Computed values

At the HSE06 level, SrCaGa2 (space group Amm2, #38) shows a D(E) averaged from about 0.2 eV below to about 0.2 eV above EF of 0.390 states/eV per atom and an average Fermi velocity of 6.248 10⁵ m/s.
At the HSE06 level, a (110) slab of LaYRuPd (space group F-43m, #216) (film thickness 4.9 Å) shows a D(E) averaged from about 0.2 eV below to about 0.2 eV above EF of 0.456 states/eV per atom.
According to HSE12, the (110) surface of Ti4MoCo3 (space group P4/mmm) (10.7 Å film) has a D(E) averaged from about 0.2 eV below to about 0.2 eV above EF of 0.353 states/eV per atom.
According to PBEsol, a (010) slab of Pt5Pd4 (space group Immm, #71) (film thickness 12.4 Å) has a D(E) averaged from about 0.2 eV below to about 0.2 eV above EF of 2.064 states/eV per atom.
At the r2SCAN+rVV10 level, a (10-10) slab of LaRu2NiGa4 (space group R-3m, #166) (film thickness 3.6 Å) shows a D(E) averaged from about 0.2 eV below to about 0.2 eV above EF of 0.448 states/eV per atom.
At the HSE06 level, the (0001) surface of TaSn2 (space group P6422) (14.8 Å film) shows a D(E) averaged from about 0.2 eV below to about 0.2 eV above EF of 0.628 states/eV per atom.
At the LDA level, a (100) slab of MgZrSn (space group P4/nmm, #129) (film thickness 10.2 Å) shows a D(E) averaged from about 0.2 eV below to about 0.2 eV above EF of 0.695 states/eV per atom.
According to r2SCAN, a (11-20) slab of MnPtAl (space group P63/mmc, #194) (film thickness 6.4 Å) has a D(E) averaged from about 0.2 eV below to about 0.2 eV above EF of 0.492 states/eV per atom, a spin polarization near the Fermi level of -29.89 % and a maximum local spin moment of 4.016 μ_B.
At the r2SCAN level, a (110) slab of Mg2Sc2Pd (space group I4/mmm, #139) (film thickness 6.9 Å) (remark: doubtful) shows a D(E) averaged from about 0.2 eV below to about 0.2 eV above EF of 0.807 states/eV per atom.
At the r2SCAN+D3(BJ) level, the (010) surface of Ti6TaIn5 (space group Cmmm) (6.6 Å film) shows a D(E) averaged from about 0.2 eV below to about 0.2 eV above EF of 1.413 states/eV per atom.
At the optB88-vdW level, a (110) slab of RhNiCuGa (space group F-43m, #216) (film thickness 4.1 Å) shows a D(E) averaged from about 0.2 eV below to about 0.2 eV above EF of 0.960 states/eV per atom.
At the mBEEF level, a (100) slab of La3Zn2Ga (space group Cmmm, #65) (film thickness 5.2 Å) shows a D(E) averaged from about 0.2 eV below to about 0.2 eV above EF of 0.962 states/eV per atom.